Computed values

| Crystal | Symmetry | Functional | Result |
|---|---|---|---|
| Cd<sub>2</sub>P<sub>6</sub>O<sub>17</sub> | P2<sub>1</sub>/c, #14 | r²SCAN shifted to the HSE06 gap | long-wavelength refractive index 1.56; optical permittivity ε<sub>opt</sub> 2.43; n at 589 nm 1.57; long-wavelength refractive-index anisotropy 0.022; double refraction for 589 nm light 0.022; Abbe number (ν<sub>d</sub>) 77 |
| RbMgBe<sub>3</sub>F<sub>9</sub> | P-6c2, #188 | r²SCAN shifted to the HSE06 gap | long-wavelength refractive index 1.34; optical permittivity ε<sub>opt</sub> 1.80; n at 589 nm 1.34; long-wavelength refractive-index anisotropy 0.003; double refraction for 589 nm light 0.003; Abbe number (ν<sub>d</sub>) 140 |
| Ca8As5S | I-4 | r²SCAN+rVV10 | elastic constant C<sub>16</sub> -4.0 GPa |
| LaMnAl11O19 | P63mc | r²SCAN+U | Bader partial charge averaged over La sites 2.20 e; Bader partial charge averaged over Mn sites 1.49 e; Bader partial charge averaged over Al sites 2.58 e; Bader partial charge averaged over O sites -1.69 e |